First-principles data

We ran r2SCAN+rVV10 on palladium diantimonide (100) covered by zirconium(0001) and found that its work of separation is 2.76 J/m², its shortest distance across is 2.79 Å and its contact potential is -0.263 eV.
We ran r2SCAN+rVV10 on Fm-3m KBr(100) on Pnma GeS(100) and found that its work of separation is 0.290 J/m², its shortest distance across is 3.28 Å and its interface dipole is -0.460 eV.
In experiments on Ni on ZrO2, the work of adhesion is 0.9 J/m² (liquid metal). We ran r2SCAN+rVV10 on polar orthorhombic hafnia-structured zirconia(210) with a nickel(001) overlayer (remark: this method failed a lab check: a work of adhesion's change between two substrates) and found that its work of separation is 1.73 J/m², its work of adhesion (at most twice the metal's surface energy) is 1.73 J/m² and its contact angle is 114 degrees.
When lithium telluride (110) covered by ilmenite-type calcium stannate (10-14), coincidence cell 2 is calculated with r2SCAN+rVV10, the work of separation is 0.973 J/m², the shortest distance across is 1.83 Å and the interface dipole is -0.422 eV.